First-principles data

Task: estimate the r²SCAN result for monoclinic Ba₂CaWO₆ (C2/m) (-2% [001] uniaxial strain).
Answer: lowest optical phonon at the zone centre (negative if imaginary) -50.90 cm⁻¹, mean electronic relative permittivity 4.185 and long-wavelength refractive index (mean over directions) 2.046

Task: estimate the r²SCAN result for W3TaSi2C6 (P3m1) (remark: without LO-TO splitting).
Answer: highest zone-center phonon frequency 757 cm⁻¹

Task: estimate the PET-OMAD-S (machine-learned potential) result for tetragonal CaIr₂SiGe (I4mm).
Answer: lowest optical phonon at the zone centre (negative if imaginary) 121.8 cm⁻¹

Q: What does RS-DDH give for stannite Ag₂ZnSiS₄?
A: The calculated band gap is 2.49 eV.
Experimentally, Ag2ZnSiS4 (Pc) has an optical gap of 3.28 eV.

Task: estimate the PET-MAD-S 1.6 (machine-learned potential) result for trigonal Ca₃Cu₂ (P3̄m1) (remark: without LO-TO splitting).
Answer: highest zone-center phonon frequency 196 cm⁻¹

Q: What does GGA-PBEsol give for YTa2Rh3 (P4/mmm)?
A: The density of states within about 0.2 eV of the Fermi level is 1.000 states/eV per atom.

Task: estimate the GGA-PBEsol result for tetragonal AgCuAl₂ (I4/mmm) (in the unit cell of AgCuZn₂).
Answer: resistivity times mean free path, ρλ (in the basal plane) 8.184 10⁻¹⁶ Ω m² and resistivity times mean free path, ρλ (along c) 7.815 10⁻¹⁶ Ω m²

Task: estimate the PET-OMat-S (machine-learned potential) result for trigonal K₂PbSnSb₂ (P3m1) (remark: without LO-TO splitting).
Answer: highest zone-center phonon frequency 166 cm⁻¹

Task: estimate the PBEsol+DMFT result for tetragonal CaTiIr₂Ge (I4̄m2).
Answer: calculated band gap 0.00 eV

Task: estimate the MVS result for monoclinic Ba₂Cu₃AgO₄ (C2/m) (pressure: 4.5 GPa).
Answer: calculated smallest direct gap 1.898 eV

Q: What does OFR2 give for monoclinic Ti₅Cd (P2/m)?
A: The density of states within about 0.4 eV of the Fermi level is 1.303 states/eV per atom.

Task: estimate the PET-MAD-S 1.6 (machine-learned potential) result for orthorhombic ordered TiMo₀.₅W₀.₅Ge₂Si₂ (C222).
Answer: volume 14.3 Å³ per atom

Task: estimate the r²SCAN result for tetragonal HgHf₂Ti (P4/mmm) (in the unit cell of MgHf₂Ti).
Answer: mean Fermi velocity 2.356 10⁵ m/s

Task: estimate the AM05 result for orthorhombic In₂B₃As₂Sb₃ (Imm2).
Answer: formation energy 0.35 eV per atom

Task: estimate the HSE result for tetragonal MgIn₃ (I4/mmm) (remark: without LO-TO splitting).
Answer: highest zone-center phonon frequency 160 cm⁻¹

Task: estimate the DFT-LDA result for NbWCuAl3 (R3m).
Answer: density of states within about 0.2 eV of the Fermi level 0.278 states/eV per atom